Simulation summary

With HSE06 on r2SCAN+rVV10 geometries, we obtain for a free-standing (011) film of 8 cation layers cut from polar orthorhombic (Pca21) ZrO2 (polar axis c, with 1 × (OH⁻ added on the positive face and H⁺ added on the negative face) per 38 Å² cell) (remark: not checked against measurements; sensitive to the arrangement of H; the k-mesh can miss a band edge) an electron affinity E<sub>vac</sub> − E<sub>C</sub> (bulk E<sub>C</sub>, surface with positive bound polarization charge) of 2.59 eV and a χ (bulk CBM, P⁻ surface) of 1.26 eV.
Calculations on the sublimation 1/2 Zn2(C5Me5)2(s) → ZnC10H15(g) (molecular crystal, space group P-1, Z = 2 in the primitive cell) with rev-vdW-DF2 (remark: this method missed its lab check on differences between like compounds) yield a zero-point energy change on sublimation of -5.3 kJ mol⁻¹.
Calculations on a substitutional As impurity at the Hf site (AsHf) in monoclinic hafnium oxide (P2<sub>1</sub>/c) (μ<sub>tot</sub>(q = 0) = 1 μB, μ<sub>tot</sub>(q = -1) = 0 μB) with hybrid DFT (HSE06) (remark: one charge is never the lowest (negative U); such barriers missed their lab check, and real ones can be far lower) yield a ΔE<sub>b</sub> for electron capture, q = 0 (classical, from potential energy curves along the configuration coordinate) of 1.25 eV and a Marcus electron-capture barrier, q = 0 of 1.68 eV.
Calculations on the gas-phase dissociation HtBu-amd → tBu-amd + H (parent molecule: N,N'-di-tert-butylacetamidine) with PBE0-D3(BJ)//ωB97X-D3(BJ) (remark: not checked against measurements) yield a BDE(0 K) of 4.05 eV.
With optB86b-vdW on r2SCAN geometries, we obtain for a substitutional Mo impurity at the Al site (MoAl) in copper dialuminide (I4/mcm) (chemical-potential range limited by precipitation of the pure elements or by vacancies forming spontaneously, without other compounds as competing phases) (remark: not checked against measurements) a heat of solution of bulk molybdenum at the Cu-rich limit of 0.64 eV and a heat of solution of bulk molybdenum at the Al-rich limit of 0.88 eV.
Calculations on anatase TiO2 with 1 Ta for Ti and 1 N for O in 16 formula units (lowest arrangement found, stress-free, space group Pm, the ideal anatase cell's axes a ≤ b) with DFT-PBEsol (remark: the same calculation in r2SCAN+rVV10 missed its lab check) yield an a-axis soft-mode frequency of 230 cm^-1, a polar soft-mode frequency ω<sub>SM</sub> along b of 217 cm^-1, a soft-mode wavenumber along c of 309 cm^-1, a soft-mode dielectric strength normalised to the sum over all polar phonons (E ∥ a) of 0.68, a b-axis soft-mode contribution normalized to the b-axis ionic dielectric constant of 0.29 and a soft-mode fraction of the ionic dielectric constant along c of 0.13.
Calculations on a defect-free freestanding 1H-MoSe<sub>2</sub> monolayer with one Ar atom on it with r2SCAN+rVV10 (remark: r2SCAN+rVV10 missed its lab check on the few such cases measured) yield an energy of the penetration transition state with respect to the free gas of 11.08 eV, an energy of physisorption (negative if energetically favourable) of -0.089 eV and a penetration barrier relative to the physisorption minimum of 11.17 eV.
Calculations on YNi2Ge2 (I4/mmm) with DFT (r2SCAN) (remark: not checked against measurements) yield an open Fermi surface sheets as a percentage of total Fermi surface area of 75 %, a closed hole pocket share of the Fermi surface area of 23 % and a closed electron pocket share of the Fermi surface area of 2 %.